Within r²SCAN+rVV10, the (0001) facet of Pb₃Rh₂ in P3̄m1 is found to have a work function of 4.15 eV.
Within r2SCAN meta-GGA, HfSnO4 in Cmmm is found to have an electronic permittivity of 4.18, a lowest optical vibration at Γ of 121 cm⁻¹ and a highest vibration at Γ, with the longitudinal shift of 778 cm⁻¹.